formula	space group	case	method	result
tetragonal Al2 Se4 Te1	I4/m	+1% biaxial strain parallel to (001)	DFT (LDA)	E(ε) − E(0) 0.608 meV/atom; mean in-plane normal stress in the tension-positive convention 0.503 GPa
tetragonal Au1 Ni1	P4/nmm	at a pressure of 4 GPa	PET-OMat-S (machine-learned potential)	lowest zone-centre optic mode frequency (negative when imaginary) 76.49 cm⁻¹
tetragonal Cu1 Hf1 Ir2	I4/mmm	-	PET-OMat-S (machine-learned potential)	elastic stiffness coefficient c44 94.45 GPa; Poisson's ratio ν_H in the Hill approximation 0.356; aggregate compressional wave velocity V_P 4.201 km/s; polycrystalline shear wave velocity 1.988 km/s; Θ_D (elastic) 268.2 K
tetragonal Bi1 O2 Y2	I4/mmm	-	DFT-HSE06	E_form -2.85 eV per atom
trigonal Ge1 Se3 Sn2	P3m1	-0.8% biaxial strain parallel to (11-20)	MACE-MPA-0 (machine-learned potential)	volume 25.6 Å^3/atom
In3AlAs3Sb	Pmm2	-	PET-OMat-S (machine-learned potential)	Θ_D (elastic) 243.4 K
orthorhombic C1 Se2	Cmce	at a pressure of 6 GPa	rVV10	volume 21.2 Å^3/atom
tetragonal Co1 Ni1 Ta4	I422	[001] axis strained uniaxially by +1%	DFT (LDA)	near-Fermi-level density of states (DOS, window half-width ≈ 0.2 eV) 0.934 states/eV per atom; E(ε) − E(0) 1.457 meV/atom; σ (uniaxial, tension positive) 3.189 GPa
cubic Au1 Hf1 Zn2	Fm-3m	-	RPA@r2SCAN	E_form -0.17 eV per atom
VWSi2C4	P3m1	-	PET-OMAD-S (machine-learned potential)	bulk modulus B 219 GPa
orthorhombic Mo2 Nb1 Pt1	Ama2	-	LDA (VWN)	near-Fermi-level density of states (DOS, window half-width ≈ 0.2 eV) 1.199 states/eV per atom
Cd3Mg3S2Se4	P-3m1	-	DFT-PBEsol	E_form -0.89 eV per atom
orthorhombic In1 V5	Cmmm	-	r2SCAN+D3(BJ)	near-Fermi-level density of states (DOS, window half-width ≈ 0.4 eV) 0.842 states/eV per atom
monoclinic O16 Sc7 Sr4 Y1	Pm	-	B1WC	computed band gap 4.94 eV
TiRhSi	Pnma	-	r2SCAN+rVV10	near-Fermi-level density of states (DOS, window half-width ≈ 0.4 eV) 0.693 states/eV per atom
rhombohedral Hg1 In4 P4 S1	R3m	-	DFT-PBEsol	E_form -0.22 eV per atom
hexagonal Mn3Ge	P63/mmc	-1.5% uniaxial strain along [0001]	DFT-PBEsol	volume 11.4 Å^3/atom
Al5PAsSb3	Imm2	-	DFT-r2SCAN	volume 26.1 Å^3/atom
monoclinic Ge1 Hf2 Si1 Zr2	C2	-	PET-MAD-S 1.6 (machine-learned potential)	volume 19.3 Å^3/atom
orthorhombic ordered Mg0.75Zn0.25O	Pmm2	at a pressure of 4 GPa	DFT-PBEsol	lowest zone-centre optic mode frequency (negative when imaginary) 84.11 cm⁻¹; average κ_L at 300 K 29.87 W m⁻¹ K⁻¹; κ_l,avg (300 K, no isotope scattering) 31.03 W m⁻¹ K⁻¹
tetragonal Ag1 Al4 Au1 Ca6	I4/mmm	lattice parameters set to Ca6AgAuIn4 values	DFT-PBEsol	near-Fermi-level density of states (DOS, window half-width ≈ 0.4 eV) 0.557 states/eV per atom
tetragonal Ag1 Al1 Au2	P4/mmm	-	optB86b-vdW	volume 16.7 Å^3/atom
Ga4NAs2Sb	I-42m	at 0.5 GPa	PET-OMAD-S+D3(BJ) (machine-learned potential)	lowest zone-centre optic mode frequency (negative when imaginary) 68.79 cm⁻¹
rhombohedral Br6 Cs1 In2 Y1	R3	-	r2SCAN+SOC	volume 41.2 Å^3/atom
rhombohedral Hg1 S3 Te1 Zn3	R3m	-	Stillinger-Weber (force field)	VRH shear modulus G 24.27 GPa; modulus of elasticity (Hill average) 67.14 GPa; elastic stiffness coefficient c11 143.7 GPa; elastic stiffness coefficient c12 79.16 GPa; elastic stiffness coefficient c13 79.23 GPa; elastic stiffness coefficient c33 108.1 GPa
tetragonal Cl5 Cs4 Tl1	I4	under uniaxial strain of +2.4% in the [100] direction, other dimensions fixed	N12-SX	computed minimum direct band gap 5.309 eV
tetragonal P1 Si1 Ta1	P4/nmm	-	TASK	near-Fermi-level density of states (DOS, window half-width ≈ 0.2 eV) 0.198 states/eV per atom
Nb2Si3C5	R3m	-	DFT-HSE06	volume 11.8 Å^3/atom
monoclinic Bi1 La1 Na2 S3 Te1	Pm	[001] axis strained uniaxially by +1%	DFT (LDA)	volume 25.6 Å^3/atom
rhombohedral ordered Hg0.75Zn0.25S	R3m	-	vdW-DF3-opt2	E_form -0.34 eV per atom
monoclinic Cd1 Hg2 Mg1 Se4	Pm	-	r2SCAN+D3(BJ)-ATM	harmonic average of the effective mass of holes over crystal directions 0.216 m_e
Mg2CuGaSe4	I-42m	on the lattice of Mg2CuGaS4	DSH	computed band gap 3.48 eV